DFT results

* monoclinic indium gallium zinc oxide (P2/m, No. 10), (F_{i} + F_{i}) complex, no cation disorder, net spin moment 1 μB in charge state -1 and 0 μB in charge state -2, charge state -2 being a metastable configuration: DD-r2SCAN (remark: one charge is never the lowest (negative U); such values missed their lab check) emission FWHM at 0 K for hole capture in charge state -2 0.47 eV
* cubic yttrium(III) oxide, Bi_{Y} defect, 6-fold O-coordinated Y site, mean distance 2.28 Å, total magnetic moment 1 μB for q = +1 and 0 μB for q = 0: HISS (remark: one charge is never the lowest (negative U); the host also self-traps holes; such values missed their lab check) emission FWHM at 0 K for hole capture in charge state 0 0.57 eV
* monoclinic hafnium dioxide (P2_1/c, No. 14), (N_{O} + N_{O}) complex, O sites with 3 Hf ligands, mean bond length 2.08 Å, and 3 Hf ligands, mean bond length 2.08 Å, net spin moment 1 μB when the charge is +3 and 2 μB when it is +2, metastable geometry at charge +3: HSE06 hybrid DFT (remark: it has rearranged away from the named sites; the spin is unsure; such values missed their lab check) emission bandwidth at 0 K for electron capture by a center of charge +3 0.58 eV
* monoclinic ZrO2 (P21/c), interstitial Zr, net spin 0 μB at charge +4 and 1 μB at charge +3: HSE06 hybrid DFT (remark: an unsure charge correction; the host also self-traps holes; such values missed their lab check) emission FWHM at 0 K for hole capture in charge state +3 0.52 eV
* tetragonal germanium oxide, N_{O} defect, total magnetic moment 0 μB for q = +5 and 1 μB for q = +4, metastable configuration at q = +5: HSE06 hybrid DFT (remark: it has rearranged away from the named sites; the same atoms are lower as another defect; an unsure charge correction; such values missed their lab check) emission bandwidth at 0 K for electron capture by a center of charge +5 0.67 eV
* alpha-quartz silicon dioxide, Tc_{Si} defect, total magnetization (μB): 1 for q = +2, 2 for q = +1: HSE06 hybrid DFT (remark: such values missed their lab check) emission bandwidth at 0 K for electron capture by a center of charge +2 0.64 eV
* A-type lanthanum(III) oxide, C_{O} defect, total magnetic moment 0 μB for q = +4 and 1 μB for q = +3, metastable configuration at q = +3: r2SCAN meta-GGA (remark: it has rearranged away from the named sites; one charge is never the lowest (negative U); the host also self-traps holes; such values missed their lab check) emission FWHM at 0 K for hole capture in charge state +3 0.54 eV
* α-aluminium oxide (R-3c, No. 167), Tc_{Al} defect, total magnetization (μB): 1 for q = -1, 0 for q = -2: HISS (remark: a lower electronic state was found; such values missed their lab check) emission FWHM at 0 K for hole capture in charge state -2 0.74 eV
* wurtzite AlN (P63mc), P on N's site, net spin 1 μB at charge +3 and 0 μB at charge +2: r2SCAN meta-GGA (remark: the same atoms are lower as another defect; one charge would lose its carrier to a band; such values missed their lab check) emission bandwidth at 0 K for electron capture by a center of charge +3 0.56 eV
* cubic carbon (Fd-3m, No. 227), B_{i} defect, total magnetic moment 0 μB for q = +1 and 1 μB for q = 0, metastable configuration at q = +1: r2SCAN meta-GGA (remark: such values missed their lab check) emission bandwidth at 0 K for electron capture by a center of charge +1 0.24 eV, emission FWHM at 0 K for hole capture in charge state 0 0.24 eV
* diamond-cubic Ge (Fd-3m), Al on Ge's site next to In on Ge's site, net spin 1 μB at charge -1 and 0 μB at charge -2: HISS (remark: the pair isn't bound at some charges; such values missed their lab check) emission bandwidth at 0 K for electron capture by a center of charge -1 0.14 eV, emission FWHM at 0 K for hole capture in charge state -2 0.12 eV
* wurtzite gallium(III) nitride (P6_3mc, No. 186), (Mn_{Ga} + F_{N}) complex, total magnetization (μB): 4 for q = +2, 5 for q = +1: DD-r2SCAN (remark: such values missed their lab check) emission bandwidth at 0 K for electron capture by a center of charge +2 0.49 eV
* 4H-carborundum (P6_3mc, No. 186), (Mg_{Si} + B_{Si}) complex, kk configuration on Si sites, total magnetic moment 3 μ_B for q = 0 and 2 μ_B for q = -1, metastable configuration for q = -1: DD-r2SCAN (remark: the spin is unsure; such values missed their lab check) emission FWHM at 0 K for hole capture in charge state -1 0.34 eV
* diamond cubic elemental silicon, vanadium in an interstitial position neighboring a substitutional Au impurity, total magnetization (μB): 1 for q = +1, 2 for q = 0: DD-r2SCAN (remark: may be a broken-symmetry spin state; such values missed their lab check) emission bandwidth at 0 K for electron capture by a center of charge +1 0.05 eV, emission FWHM at 0 K for hole capture in charge state 0 0.07 eV
* CuAu-I ordered In0.5Ga0.5As, As_{Ga} defect, total magnetization (μB): 1 for q = +1, 0 for q = 0: HISS (remark: such values missed their lab check) emission FWHM at 0 K for hole capture in charge state 0 0.11 eV
* monoclinic gallia, (H_{i} + N_{O}) complex, O site, CN = 3 (Ga), d_avg = 1.87 Å, M = 1 μB (q = +1), 0 μB (q = 0), metastable at q = 0: HISS (remark: one charge is never the lowest (negative U); such values missed their lab check) emission bandwidth at 0 K for electron capture by a center of charge +1 0.59 eV